Computed values

| Formula | Space group | Functional | net spin moment [μ_B/atom] |
|---|---|---|---|
| CsZnAsSe4 | I-4 | r2SCAN | 0.00 |
| LiMn4P3 | I-4m2 | r2SCAN+rVV10 | 0.00 |
| MgSO3·6H2O | R3 | r2SCAN+rVV10 | 0.00 |
| potassium chromate | P-3m1 | r2SCAN | 0.00 |